Computed values

clean (110) surface of molybdenum in comparison with amorphous TiO2 bearing 4.1 OH per square nanometer, initial uptake of bis(tert-butylimido)bis(dimethylamido)molybdenum with no inhibitor, P_prec = 10 Pa | transition-state theory on r2SCAN+rVV10 (no better than guessing on published processes) (remark: this method missed its lab check on sticking probabilities; first steps on ideal surfaces, not a film's selectivity; one patch of a glass that a learned potential made; this approach missed its lab check on selectivity; uptake on Mo(110) may be too high) | log10 of the uptake rate on Mo(110) over that on TiO2 (150 °C) 0.0 | log10 of the uptake rate on Mo(110) over that on TiO2 (250 °C) 0.0 | log10 of the uptake rate on Mo(110) over that on TiO2 (350 °C) 0.1